crystal  symmetry  case  theory  remark  result  measured
Sc3CrO6  R-3  -  Boltzmann equation in the hybrid HSE06  without scattering by spins  κph anisotropy ratio (max/min, 300 K, HSE06-BTE) 1.12; smallest eigenvalue of the HSE06 κl tensor at room temperature 17.58 W/(m K); average lattice thermal conductivity at room temperature from the Boltzmann transport equation (HSE06) 18.96 W/(m K)  -
CaAlTaO5  C2/c  -  G₀W₀@r²SCAN, with spin-orbit coupling where it matters, averaged at 300 K, over all directions  -  average effective mass of holes in one-shot GW 2.97 mₑ  -
NiAs2O4  P42/mbc  -  r2SCAN  -  D_calc 4.74 g/cm3; energy relative to competing phases -35 meV atom⁻¹; cohesive energy of the solid 4.38 eV atom⁻¹  -
La4SnBi2  I-42d  (213) slab  PBEsol  -  surface energy 0.92 J m⁻²  -
Sm(OH)2Br  P21/m  -  HSE06+D3  -  volume per atom 12.6 Å³/atom  -
BaSrZnP2  Cmc21  -  perturbation theory (r²SCAN)  -  ion-clamped dielectric constant passed to AMSET 8.7  -
Dy2ZrN3  P-3m1  -  phonons alone in r²SCAN, at 300 K  -  conduction-electron mean free path at room temperature calculated with r2SCAN plus any correction for spin-orbit interaction 9.1 nm; intrinsic (phonon-limited) resistivity ρe-ph at room temperature (r²SCAN plus SOC correction, if any) 19.80 μΩ-cm  -
In3GaSb4  P-43m  gap: G0W0, wavelength: 365, period: 100, width: 30, height: 150  r²SCAN+rVV10 with the gap of G₀W₀@r²SCAN, with independent particles  -  film n at 365 nm 4.02; imaginary part of the film's refractive index at 365 nm 1.98  -
Rb2ZrTe3  P21/c  -  strained cells' levels (r²SCAN, without spin-orbit coupling)  -  deformation potential Ξ of the conduction band 1.8 eV  -
B2 MgTl  Pm-3m  -  r2SCAN  -  theoretical Eg 0.00 eV  band gap = 0 eV (a metal, no gap)
LiNi3O4  C2/m  -  Boltzmann equation in r²SCAN+U  without scattering by spins  lattice thermal conductivity anisotropy κ_max/κ_min at room temperature (r2SCAN+U, BTE) 1.29; r2SCAN+U BTE phonon thermal conductivity κph in the direction of poorest heat conduction at room temperature 9.32 W/(m K); κl,avg at room temperature from r²SCAN+U 10.8 W/(m K)  -
Cu2Nb2O7  C2/c  -  r²SCAN+U  -  max. atomic moment 0.71 Bohr magnetons; volume magnetization μ0M 0.00 T; lowest energy among non-FM spin configurations, referenced to FM -5 meV per magnetic atom  -
AgGa2AsSe2  I-4m2  -  r2SCAN  -  bulk elastic modulus 61 GPa  -
tetragonal AgGaS2  -  -  DD-r²SCANH with spin-orbit coupling  -  DD-r2SCANH minimum direct gap minus fundamental gap 0.00 eV  -
Co5Al4Ge  P4/mmm  -  PBEsol  the magnetic order is undecided  magnetic moment 0.12 μB/atom  -
Tl4Nb2O7  P-3m1  -  r2SCAN  -  rigidity modulus 14 GPa; elastic modulus (E) 36 GPa  -
ZnNiGeO4  P4122  (001) surface  r²SCAN+U  -  E_vac − E_VBM 5.93 eV  -
Bi3W2SbO12  P1  -  Boltzmann equation in r²SCAN  -  fraction of the phonon thermal conductivity carried by interband tunneling at room temperature (r2SCAN BTE) 46.06 %; ratio of maximum to minimum directional lattice thermal conductivity at room temperature from the Boltzmann transport equation with the r2SCAN functional 1.70; worst-direction phonon thermal conductivity kph at room temperature (Boltzmann transport, r2SCAN) 0.97 W/(m K); mean ratio of phonon line width to phonon frequency at room temperature (DFT-BTE, r2SCAN) 7.00 %; r2SCAN BTE lattice thermal conductivity at room temperature, averaged over x, y and z 1.38 W/(m K)  -
KLa2NbO6  P21/c  -  HSE06  -  magnetic moment 0.00 μB/atom  -
Sc4Pt3Al16  P4/mmm  (113) slab  r2SCAN  -  WF 4.14 eV  -
Hf2ZnN  Cmcm  -  Meep, on r²SCAN  -  WGP extinction ratio at 248 nm 24.8 dB; wire grid polarizer transmission (248 nm) 44 %  -
tetragonal YSi2  -  -  PBEsol  -  ωln 16.0 meV; defect-free London length λL 46 nm; clean-limit coherence length 147 nm; superconducting gap anisotropy on the Fermi surface 24 %; product λ⟨ω²⟩ of EPC constant and mean square phonon frequency 411 meV²  -
Sc2RuIn  P4/mmm  -  r2SCAN  -  D_calc 6.57 g/cm3; energy relative to competing phases -30 meV atom⁻¹; cohesive energy of the solid 4.84 eV atom⁻¹; electronic DOS g(EF) 0.31 per eV per atom  -
BaPdGe2  Pmmn  -  r²SCAN+rVV10  -  volume per atom 23.8 Å³/atom  -
Y3Cu4Si4  Immm  wavelength: 1550, thickness: 10  r2SCAN  -  yellowness (b*) -1; chroma in the L*a*b* color space 2; solar-weighted absorptance of a planar surface 51 %; visible light transmission (VLT) at 10 nm film thickness 26 %; width of the photon-energy interval showing hyperbolic behaviour 0.00 eV; difference in reflectivity between polarization directions at a wavelength of 1550 nm 18 points  -
AlTiN2  P4/mmm  -  r2SCAN  -  rigidity modulus 203 GPa; elastic modulus (E) 490 GPa  Ti0.5Al0.5N (alloy): Young's modulus = 450 GPa (film, approximate, sputtered coating, residual stress -1.5 GPa)
MoO(PO4)  P4/n  -  Meep, on r²SCAN+rVV10 with the gap of HSE06  -  WGP extinction ratio at 365 nm 2.3 dB; wire grid polarizer transmission (365 nm) 88 %  -
α′H-Ca2SiO4  Pnma  -  r²SCAN0  -  ΔEf -3.33 eV atom⁻¹  formation enthalpy = -539 kcal/mol (γ, single crystal, 298 K)
CuIn2AsTe2  I-4m2  -  r²SCAN+rVV10  -  volume per atom 29.3 Å³/atom  -
Sc2GeTe4  R-3m  -  r²SCAN+rVV10  -  magnetic moment 0.00 μB/atom  -
CaSb4Te7  P-3m1  -  HSE06+D3  without spin-orbit coupling  theoretical Eg 0.45 eV  -
Ba4NdIr3O12  C2/m  -  Meep, on r²SCAN with the gap of HSE06  -  WGP extinction ratio at 365 nm 2.2 dB; wire grid polarizer transmission (365 nm) 67 %  -